Calculations on Bi2O2(SO3) [Pc] with r2SCAN+rVV10 yield a mass per unit volume of 7.16 g/cc, an energy relative to competing phases of 85 meV per atom and an E_coh of 4.20 eV/atom.

Calculations on Sr7Cu8InO16 [I-4m2] with r2SCAN+U yield a magnetic moment of 0.0 μB per atom.